Computed values

Crystal & Space group & Method & Formation energy [eV per atom] \\
\hline
Cs2RbCdH5 & I4/mcm, No. 140 & r2SCAN & -0.25 \\
KTl3Ce2Se6 & C2/m, No. 12 & r2SCAN+rVV10 & -1.28 \\
Ni2PtIn & P4/mmm, No. 123 & r2SCAN & -0.23 \\
CoPtSi4 & R-3m & r2SCAN & -0.43 \\
Rb2PbInCl5 & Cmc21 & r2SCAN+rVV10 & -1.70 \\
Ti4TaAl5 & P4/mmm, No. 123 & r2SCAN & -0.41 \\
KYb2F7 & Cmmm, No. 65 & r2SCAN & -3.91 \\
Zr2TaC3 & I4/mmm, No. 139 & r2SCAN & -0.91 \\
AuV2O6 & P-1, No. 2 & r2SCAN+U & -1.78 \\
Cu3Mn(PO4)4 & Pm, No. 6 & r2SCAN+U & -1.82 \\
CaBi2S2F4 & I4/mmm, No. 139 & r2SCAN & -2.33 \\
AuAsSe & P1, No. 1 & r2SCAN & -0.03 \\
Mg2Pt2Al & Immm, No. 71 & r2SCAN & -0.92 \\
Ba7Ca2Mn3V2O20 & R-3m & r2SCAN+U & -2.88 \\
RbBiF4 & Pmmn, No. 59 & r2SCAN & -2.75 \\
Pd4Zn3Al & I4/mmm, No. 139 & r2SCAN & -0.67 \\
Na2PdCl5 & Cmcm, No. 63 & r2SCAN+rVV10 & -1.38 \\
Na2LiInI6 & R3 & r2SCAN+rVV10 & -1.09 \\
Zr2Cr4Al3C3 i-MAX phase & - & r2SCAN & -0.45 \\
Hf2MoRu & P4/mmm, No. 123 & r2SCAN & -0.39 \\
BiMg2MnO6 & Cmcm & r2SCAN+U & -2.04 \\
Tutton salt Tl2Cu(SeO4)2·6H2O & - & r2SCAN+U & -1.03 \\
La2Pd2Zn15 & R-3m & r2SCAN & -0.38 \\
CaLuAl3O7 & P21 & r2SCAN & -3.40 \\
CeY3N4 & Cmmm & r2SCAN & -1.88 \\
RhPd2 & Immm & r2SCAN & 0.06 \\
Nb2CrFe & P4/mmm, No. 123 & r2SCAN & 0.11 \\
chromium tantalate (CrTaO4) & C2/m, No. 12 & r2SCAN+U & -2.86 \\
Na3Cd2ZrO6 & C2/m, No. 12 & r2SCAN & -1.96 \\
RhPdCuGe & F-43m & r2SCAN & -0.33 \\
Nb3RhC & Cmcm, No. 63 & r2SCAN & -0.48 \\
La2CoNi2 & Immm, No. 71 & r2SCAN & -0.15 \\